{"formula": "Ta3C2", "sg": "R-3m", "xc": "r2SCAN", "shear modulus [GPa]": 178, "Young's modulus [GPa]": 444}
{"formula": "Y3GaN", "sg": "Pm-3m, cubic", "xc": "r2SCAN", "shear modulus [GPa]": 71, "Young's modulus [GPa]": 171}
{"formula": "BaThN2", "sg": "P63/mmc, hexagonal", "xc": "r2SCAN", "shear modulus [GPa]": 50, "Young's modulus [GPa]": 132}
{"formula": "Ti2Ni3Cu3", "sg": "R32, rhombohedral", "xc": "r2SCAN", "shear modulus [GPa]": 57, "Young's modulus [GPa]": 155}